Simulation summary

We ran r2SCAN meta-GGA on orthorhombic Ag5 Sb1 [Cmmm, #65] and found that its 400–700 nm absorption cross section per volume of a sphere in water in the small-particle limit is 21 μm²/μm³ and its 700–1350 nm absorption cross section per volume of a sphere in water in the small-particle limit is 4.4 μm²/μm³.